clean Cu(111) single-crystal surface, ordered monolayer of the phosphonic acid C12H27O3P (R-PO(OH)2 → RPO3* + H2, R = dodecyl), 4.55 molecules per nm², 1 per cell by rev-vdW-DF2 (remark: not checked against measurements) => energy change per molecule on reaction of the gas with the uncoated surface (negative if energy is released) -1.55 eV, grafting energy per unit area from the vapour onto the ungrafted surface (negative = favourable) -7.0 eV/nm², φ (uncoated substrate) 5.08 eV